Computed values

Compound  Space group  Case  Method  Remark  ²⁷Al quadrupolar coupling constant [MHz]  net unpaired spin inside the atomic Voronoi polyhedron [electrons]
wurtzite AlN  P63mc  Sc(Al)–Ge(Al) pair, charge 0, spin 1/2, about C1 symmetry, nucleus: Al with 4 N at 1.88 to 1.90 Å, 5.23 Å from the atom with the most spin  PBEsol on HSE06 geometries  this charge is never the stable one  1.71  0.005
theta-Al2O3  -  Mg(Al)–Mg(Al) pair, charge +1, spin 3/2, on the Al site with 4 O at a mean 1.77 Å and the Al site with 6 O at a mean 1.93 Å, about C1 symmetry, nucleus: Al with 6 O at 1.88 to 1.93 Å, 1.88 Å from the atom with the most spin  r2SCAN on HSE06 geometries  -  2.05  -0.007